Computed values

compound	symmetry	method	result
MgCuIn	P-62m	r2SCAN	ωp 6.20 eV; vF,rms 9.36 ×10⁵ m/s; ρ0 × λ 12.9 ×10⁻¹⁶ Ω m²; ħω_p,min 5.88 eV; ωp,max 6.78 eV; ρ × λ (best axis) 11.0 ×10⁻¹⁶ Ω m²
NbCo	Cmcm	r2SCAN	ωp 2.25 eV; vF,rms 2.71 ×10⁵ m/s; ρ0 × λ 31.1 ×10⁻¹⁶ Ω m²; ħω_p,min 1.96 eV; ωp,max 2.40 eV; ρ × λ (best axis) 27.0 ×10⁻¹⁶ Ω m²
Ni3Bi4	C2/m	r2SCAN	ωp 4.91 eV; vF,rms 5.86 ×10⁵ m/s; ρ0 × λ 12.9 ×10⁻¹⁶ Ω m²; ħω_p,min 3.78 eV; ωp,max 5.76 eV; ρ × λ (best axis) 10.1 ×10⁻¹⁶ Ω m²
Mg4IrPt3	P4/mmm	r2SCAN	ωp 5.74 eV; vF,rms 10.2 ×10⁵ m/s; ρ0 × λ 16.2 ×10⁻¹⁶ Ω m²; ħω_p,min 5.42 eV; ωp,max 5.89 eV; ρ × λ (best axis) 15.5 ×10⁻¹⁶ Ω m²
LaAgSi	Immm	r2SCAN	ωp 1.70 eV; vF,rms 3.58 ×10⁵ m/s; ρ0 × λ 71.3 ×10⁻¹⁶ Ω m²; ħω_p,min 1.46 eV; ωp,max 1.93 eV; ρ × λ (best axis) 69.1 ×10⁻¹⁶ Ω m²
SrPdP	I41md	r2SCAN	ωp 3.86 eV; vF,rms 5.57 ×10⁵ m/s; ρ0 × λ 18.6 ×10⁻¹⁶ Ω m²; ħω_p,min 3.50 eV; ωp,max 4.03 eV; ρ × λ (best axis) 16.6 ×10⁻¹⁶ Ω m²
LaY7	Fm-3m	r2SCAN	ωp 2.17 eV; vF,rms 2.12 ×10⁵ m/s; ρ0 × λ 24.7 ×10⁻¹⁶ Ω m²
BaCu3	Pmmn	r2SCAN	ωp 4.01 eV; vF,rms 5.68 ×10⁵ m/s; ρ0 × λ 19.4 ×10⁻¹⁶ Ω m²; ħω_p,min 2.13 eV; ωp,max 4.93 eV; ρ × λ (best axis) 14.0 ×10⁻¹⁶ Ω m²
BiVS2	P-1	r2SCAN	ωp 4.03 eV; vF,rms 7.55 ×10⁵ m/s; ρ0 × λ 27.2 ×10⁻¹⁶ Ω m²; ħω_p,min 0.89 eV; ωp,max 5.07 eV; ρ × λ (best axis) 18.9 ×10⁻¹⁶ Ω m²
IrAsTe4	P2/m	r2SCAN+rVV10	ωp 4.47 eV; vF,rms 6.53 ×10⁵ m/s; ρ0 × λ 18.5 ×10⁻¹⁶ Ω m²; ħω_p,min 4.15 eV; ωp,max 4.78 eV; ρ × λ (best axis) 16.6 ×10⁻¹⁶ Ω m²
RbAmS4	P4/nbm	r2SCAN+rVV10	ωp 0.71 eV; vF,rms 0.99 ×10⁵ m/s; ρ0 × λ 115 ×10⁻¹⁶ Ω m²; ħω_p,min 0.08 eV; ωp,max 0.87 eV; ρ × λ (best axis) 77.9 ×10⁻¹⁶ Ω m²
GdTe3	Cmcm	r2SCAN+rVV10	ωp 5.83 eV; vF,rms 14.4 ×10⁵ m/s; ρ0 × λ 21.2 ×10⁻¹⁶ Ω m²; ħω_p,min 0.73 eV; ωp,max 7.21 eV; ρ × λ (best axis) 13.9 ×10⁻¹⁶ Ω m²
TaNiAu	Imm2	r2SCAN	ωp 4.49 eV; vF,rms 4.73 ×10⁵ m/s; ρ0 × λ 11.8 ×10⁻¹⁶ Ω m²; ħω_p,min 3.18 eV; ωp,max 5.97 eV; ρ × λ (best axis) 6.82 ×10⁻¹⁶ Ω m²
Sc4Hf2Sn3C3	C2/c	r2SCAN	ωp 3.38 eV; vF,rms 5.21 ×10⁵ m/s; ρ0 × λ 25.1 ×10⁻¹⁶ Ω m²; ħω_p,min 1.60 eV; ωp,max 4.00 eV; ρ × λ (best axis) 18.3 ×10⁻¹⁶ Ω m²
PtCu5Au6	Immm	r2SCAN	ωp 6.91 eV; vF,rms 9.81 ×10⁵ m/s; ρ0 × λ 10.5 ×10⁻¹⁶ Ω m²; ħω_p,min 6.75 eV; ωp,max 7.08 eV; ρ × λ (best axis) 10.0 ×10⁻¹⁶ Ω m²
Sc3MgCo	P21/m	r2SCAN	ωp 1.83 eV; vF,rms 1.93 ×10⁵ m/s; ρ0 × λ 31.0 ×10⁻¹⁶ Ω m²; ħω_p,min 1.64 eV; ωp,max 1.96 eV; ρ × λ (best axis) 26.3 ×10⁻¹⁶ Ω m²
BaRhPdSb2	P4/nmm	r2SCAN	ωp 4.28 eV; vF,rms 5.69 ×10⁵ m/s; ρ0 × λ 16.1 ×10⁻¹⁶ Ω m²; ħω_p,min 2.96 eV; ωp,max 4.81 eV; ρ × λ (best axis) 12.8 ×10⁻¹⁶ Ω m²
WCrFeAl	F-43m	r2SCAN	ωp 2.44 eV; vF,rms 2.55 ×10⁵ m/s; ρ0 × λ 22.3 ×10⁻¹⁶ Ω m²; spin polarization P of the electric current -36 %
SmNi2P2	I4/mmm	r2SCAN	ωp 4.36 eV; vF,rms 5.58 ×10⁵ m/s; ρ0 × λ 14.7 ×10⁻¹⁶ Ω m²; ħω_p,min 4.14 eV; ωp,max 4.77 eV; ρ × λ (best axis) 12.1 ×10⁻¹⁶ Ω m²
Hf3Rh4Cu	Pmmm	r2SCAN	ωp 4.18 eV; vF,rms 6.20 ×10⁵ m/s; ρ0 × λ 17.9 ×10⁻¹⁶ Ω m²; ħω_p,min 3.36 eV; ωp,max 5.37 eV; ρ × λ (best axis) 10.8 ×10⁻¹⁶ Ω m²
Ba8RhAg2Au	P2/m	r2SCAN	ωp 1.91 eV; vF,rms 3.22 ×10⁵ m/s; ρ0 × λ 45.4 ×10⁻¹⁶ Ω m²; ħω_p,min 1.69 eV; ωp,max 2.12 eV; ρ × λ (best axis) 37.3 ×10⁻¹⁶ Ω m²
Sc5Zr4N10	C2/m	r2SCAN	ωp 2.73 eV; vF,rms 5.47 ×10⁵ m/s; ρ0 × λ 37.0 ×10⁻¹⁶ Ω m²; ħω_p,min 2.30 eV; ωp,max 3.19 eV; ρ × λ (best axis) 28.7 ×10⁻¹⁶ Ω m²
YSc3Cu2	Pmc2_1	r2SCAN	ωp 1.89 eV; vF,rms 1.80 ×10⁵ m/s; ρ0 × λ 28.5 ×10⁻¹⁶ Ω m²; ħω_p,min 1.35 eV; ωp,max 2.41 eV; ρ × λ (best axis) 19.4 ×10⁻¹⁶ Ω m²
Ta2Nb2C3	C2/m	r2SCAN	ωp 4.23 eV; vF,rms 4.87 ×10⁵ m/s; ρ0 × λ 14.2 ×10⁻¹⁶ Ω m²; ħω_p,min 4.00 eV; ωp,max 4.48 eV; ρ × λ (best axis) 13.6 ×10⁻¹⁶ Ω m²
Y3Mg3RhZn2	P-62m	r2SCAN	ωp 3.54 eV; vF,rms 3.14 ×10⁵ m/s; ρ0 × λ 13.5 ×10⁻¹⁶ Ω m²; ħω_p,min 3.05 eV; ωp,max 4.36 eV; ρ × λ (best axis) 8.80 ×10⁻¹⁶ Ω m²
Ca2PdAl12	P4/nbm	r2SCAN	ωp 4.29 eV; vF,rms 7.00 ×10⁵ m/s; ρ0 × λ 20.1 ×10⁻¹⁶ Ω m²; ħω_p,min 2.64 eV; ωp,max 4.90 eV; ρ × λ (best axis) 15.7 ×10⁻¹⁶ Ω m²
Ta2RhPt6	C2/m	r2SCAN	ωp 3.25 eV; vF,rms 3.66 ×10⁵ m/s; ρ0 × λ 18.4 ×10⁻¹⁶ Ω m²; ħω_p,min 2.89 eV; ωp,max 3.58 eV; ρ × λ (best axis) 16.6 ×10⁻¹⁶ Ω m²
Y5Al2Te	I4/mcm	r2SCAN	ωp 1.92 eV; vF,rms 2.10 ×10⁵ m/s; ρ0 × λ 30.0 ×10⁻¹⁶ Ω m²; ħω_p,min 1.81 eV; ωp,max 1.97 eV; ρ × λ (best axis) 28.8 ×10⁻¹⁶ Ω m²
Y2Ni2Al3	C2/m	r2SCAN	ωp 3.77 eV; vF,rms 4.00 ×10⁵ m/s; ρ0 × λ 15.8 ×10⁻¹⁶ Ω m²; ħω_p,min 2.94 eV; ωp,max 4.51 eV; ρ × λ (best axis) 12.1 ×10⁻¹⁶ Ω m²
HgAsP	Cm	r2SCAN+rVV10	ωp 2.51 eV; vF,rms 5.84 ×10⁵ m/s; ρ0 × λ 49.3 ×10⁻¹⁶ Ω m²; ħω_p,min 1.93 eV; ωp,max 3.37 eV; ρ × λ (best axis) 30.1 ×10⁻¹⁶ Ω m²
Sr2Mg2Ga	C2/c	r2SCAN	ωp 2.53 eV; vF,rms 3.60 ×10⁵ m/s; ρ0 × λ 30.0 ×10⁻¹⁶ Ω m²; ħω_p,min 1.92 eV; ωp,max 2.83 eV; ρ × λ (best axis) 23.8 ×10⁻¹⁶ Ω m²
YCoB	P4/nmm	r2SCAN+rVV10	ωp 3.91 eV; vF,rms 4.64 ×10⁵ m/s; ρ0 × λ 15.3 ×10⁻¹⁶ Ω m²; ħω_p,min 3.74 eV; ωp,max 4.24 eV; ρ × λ (best axis) 12.6 ×10⁻¹⁶ Ω m²